B2GP-PLYP-D3(BJ)//ωB97X-D3(BJ) gives the gas-phase dissociative electron attachment e⁻ + Zn(NHMe)2 → Zn(NHMe) + NHMe⁻ (remark: not checked against measurements) an Eth (thermochemical, 0 K) of 2.89 eV.

scalar-relativistic r2SCAN predicts that an isolated pair of neutral Hf and Ir atoms (lowest electronic state found, positive if the Ir end is positive) has a μ at 1 Å separation of -3.53 D, a μ at 1.1 Å separation of -3.58 D, a μ at 1.2 Å separation of -3.47 D, a μ at 1.3 Å separation of -1.41 D, a μ at 1.4 Å separation of -1.39 D and a μ at 1.5 Å separation of -1.36 D.

DD-PBE0 gives Cl on O's site in amorphous In2O3 (mean over sites) (remark: a learned potential made the glass; not checked against measurements; the sites that gave a value needn't be typical) a ΔE_rxn of O vacancy filling (½Cl2 reference, charge 0 → +1, EF = EC, negative when favored) of -1.36 eV and a ΔE_rxn of O vacancy filling (½Cl2 reference, charge +2 → +1, EF = EC, negative when favored) of -1.20 eV.

ωB97M-V//r2SCAN+rVV10 gives hexafluoroacetylacetone (enol) adsorbed on bare Ge(100), with buckled dimers (p(2×2)) (undissociated, 0.78 molecules/nm²) (remark: the same calculation in r2SCAN+rVV10 missed its lab check) an adsorption energy, defined as E(adsorbate/surface) − E(surface) − E(free adsorbate) of -2.22 eV.

ωB97M-V/C-PCM//B3LYP-D4 predicts that H3PO4-mediated Si–O bond hydrolysis in Si(OH)F2–OSi(OH)3 (SiO2 cluster model) in water (microsolvated by 3 extra waters, 1 mol/L etchant, associative route, not the most favorable path found) (remark: this method missed its lab check) has a ΔG‡(25 °C, largest rise from reactants or any earlier minimum) of 74.1 kJ/mol.

rev-vdW-DF2//r2SCAN+rVV10 gives (cyclopentadienyl)tris(dimethylamido)hafnium adsorbed on a full inhibitor layer of benzenethiol (bound by PhSH + OH* → C6H5S* + H2O; 4.2 per nm²), less one molecule per cell, on non-crystalline HfO2 with 6.7 surface OH groups per square nanometer (A = 1.19 nm² per cell) (remark: not checked against measurements; one patch of a glass that a learned potential made) a ΔE_ads for the molecularly adsorbed state (negative = stable) of -0.77 eV.

r2SCAN on HSE06 geometries gives a pair made of O in an interstitial position and a substitutional In dopant in diamond cubic Si (charge 0, spin 1/2, about Cs symmetry, nucleus: Si with 1 O at 1.62 Å, 2 Si at 2.30 Å and 1 In at 2.65 Å, with the most spin) (remark: the isotropic part lacks core polarization) a ²⁹Si Fermi contact term of -122 MHz and an anisotropic ²⁹Si hyperfine constant b (A∥ = a + 2b) of -33.9 MHz.

RPBE-D3//r2SCAN+rVV10 gives Pt(MeCp)Me3 adsorbed on a free monolayer of MoS2, with one top S in 16 missing (undissociated, 0.72 molecules/nm²) (remark: not checked against measurements; a bond of the surface opens) an adsorption energy, defined as E(adsorbate/surface) − E(surface) − E(free adsorbate) of -0.75 eV.

HSE06 on r2SCAN+rVV10 geometries gives rock salt GaN with Sc on 41.7% of the cation sites (stress-free, one quasi-random Ga28Sc20N48 cell) (remark: not checked against measurements) a VBM relative to wurtzite, aligned at the anions of 0.72 eV and a shift of the conduction band minimum from its wurtzite-phase value, referenced to the anions of -0.20 eV.

PBEsol on r2SCAN geometries predicts that an extra Al atom in amorphous MoN (relaxed from the largest voids, mean over sites) (remark: not checked against measurements; a learned potential made the glass) has a solution energy relative to bulk Al of -1.31 eV.

hybrid DFT (HSE06) predicts that wurtzite AlN alloyed with Ga and La at 16.7% and 16.7% of the cation sites, respectively (zero stress, one Al32Ga8La8N48 special quasirandom structure (SQS)) has a longitudinal wave velocity along the c axis at constant electric displacement of 8.30 km s⁻¹.

DFT (r2SCAN) predicts that Al on In's site with added H near the interface of amorphous HfO2 on amorphous In3GaZn2O8 (3.3 Å into the amorphous In3GaZn2O8 from interface 1) (remark: one site in one model; this method missed its lab check) has a length of the O-H bond, charge +1 of 1.043 Å, a ν̃_harm(O-H), charge state +1 of 2232 cm^-1, an anharmonic ν(O-H), q = +1 of 1503 cm^-1, a harmonic vibrational frequency of the O-D stretch, charge +1 of 1625 cm^-1 and an anharmonic stretch wavenumber of the O-D bond, charge +1 of 1189 cm^-1.

ωB97M-V/C-PCM//B3LYP-D4 predicts that the aqueous cleavage of the Ge-H bond of GeH(GeH3)F-H (a cluster model of germanium) by water (3 further explicit waters, in pure water, associative path) (remark: this method missed its lab check; ωB97M-V's barriers for Ge and SiGe are far above those from measured etch rates) has a ΔG‡(25 °C, largest rise from reactants or any earlier minimum) of 150.0 kJ/mol and a log10 of the Eyring rate constant per bond (s⁻¹) in pure water at 25 °C of -13.5.

r2SCAN+rVV10 gives Co(0001) with an adatom (1.31 nm² cell) an electronic work function of 4.73 eV.

r2SCAN+rVV10 predicts that polar orthorhombic (Pca21) Hf0.5Zr0.5O2 with La on 3.12% of the cation sites, Ga on 3.12% of the cation sites and compensating vacancies on 1.56% of the O sites (stress-free, one quasi-random Hf15Zr15LaGaO63 cell) (remark: not checked against measurements) has an a-axis lattice constant of 5.253 Å, a b of 5.031 Å and a unit-cell parameter c of 5.084 Å.

scalar-relativistic PBE0 predicts that an isolated pair of neutral K and Xe atoms (lowest electronic state found, relative to the separate atoms) (remark: not checked against measurements) has a pair interaction energy at an interatomic distance of 2 Å of 8.695 eV, a pair interaction energy at an interatomic distance of 2.2 Å of 4.744 eV, a pair interaction energy at an interatomic distance of 2.4 Å of 2.561 eV, a pair interaction energy at an interatomic distance of 2.6 Å of 1.376 eV, a pair interaction energy at an interatomic distance of 2.8 Å of 0.743 eV and a pair interaction energy at an interatomic distance of 3 Å of 0.409 eV.